First-principles data

We ran r2SCAN meta-GGA on an In atom (bonded to 6 O; 3.25 Å from the defect) at an O vacancy (charge 0; the missing O was bonded to 1 In and 2 Zn; nearest metals Zn at 1.4 Å, In at 1.7 Å, Zn at 1.8 Å, In at 3.2 Å and Zn at 3.5 Å) in amorphous InGaZnO4 (cooled at 270 K/ps) (remark: such values missed their lab check, which had only other elements; a learned potential made the glass; the structure isn't a minimum in HSE06) and found that its quadrupole coupling C_Q of ¹¹⁵In is 147 MHz and its field-gradient asymmetry η is 0.46.